First-principles data

* HgS2SeZn2 (P3m1), neutral Zn monovacancy (site 1 of 4), 36-atom cell, chemical potentials of the pure elements: LDA (remark: doubtful: it includes the strain energy of another functional's geometry) formation energy E_f 3.23 eV
* Ga2InPSb2 (Cm), (010) surface, slab thickness = 8.5 Å: SCAN+rVV10 calculated Eg^dir 1.058 eV
* MgPtSc (P31m), Mg-site Cd, 1 of 9 replaced: SevenNet-l3i5 (machine-learned potential) (remark: doubtful: it relaxed to a cell whose proportions differ from the given one's by over 8%) substitution energy 0.32 eV
* B2 ScZn, Zn-site Ga, 1 of 16 replaced: PBEsol N(E) within ~0.4 eV of EF 0.840 states/eV per atom
* In2ScZn (Cmcm): BEEF-vdW N(E) within ~0.4 eV of EF 0.454 states/eV per atom
* AgIn4 (I4/mmm), (110) surface, slab thickness = 4.6 Å: HSE06 (remark: doubtful: it includes the strain energy of another functional's geometry) surface energy γ 0.50 J/m^2
* CaNi4O8 (R-3m), P substituting for O (site 1 of 2), 1 in 16: r2SCAN lattice parameter a 5.694 angstrom, unit-cell edge length c 16.56 angstrom, average nearest-neighbor distance at the 3-coordinate dopant site 2.211 angstrom, ΔV/V (per-atom volumes) 0.471 %
* Al2MgO4 spinel, Mg-site Co, 1 of 8 replaced: PBEsol substitution energy 4.54 eV
* TaGaOCl4 (C2), sheet, 1 layer: PBEsol E_vac − E_CBM 5.15 eV
* Ca2CoPt3Si4 (P-4m2), neutral Si monovacancy (site 2 of 3), 30-atom cell, chemical potentials of the pure elements: PBEsol formation energy E_f 1.57 eV
* Mg2ScCu (C2/m), Li substituting for Mg (12-fold site), 1 in 16: r2SCAN lattice parameter a 6.338 angstrom, b-axis length 6.339 angstrom, unit-cell edge length c 8.382 angstrom, average nearest-neighbor distance at the 12-coordinate dopant site 3.200 angstrom, ΔV/V (per-atom volumes) -0.203 %
* Ag2O3 (Fdd2): LDA+U calculated largest Eg near the Fermi energy 0.285 eV, calculated highest occupied to lowest unoccupied eigenvalue gap 0.285 eV
* Mn2S6Ta, S-site As (next to 2 Mn and 1 Ta) in a sheet, 1 of 18 replaced: AM05 N(E) within ~0.4 eV of EF 0.427 states/eV per atom, spin polarization P close to the Fermi level -38.68 %, total spin magnetic moment of the cell 13.69 Bohr magnetons, maximum local spin moment 2.336 Bohr magnetons
* Ca4CoNi3O4 (Fmmm): r2SCAN net magnetic moment μ 0.09 Bohr magnetons per atom
* Sb4Te3 (R-3m), Sb-site Cr (3-fold site), 1 of 16 replaced: r2SCAN total spin magnetic moment of the cell 3 Bohr magnetons, maximum local spin moment 3.701 Bohr magnetons
* AlCuZn2 (Pmmn), (100) surface, slab thickness = 4.3 Å: HISS N(E) within ~0.2 eV of EF 0.303 states/eV per atom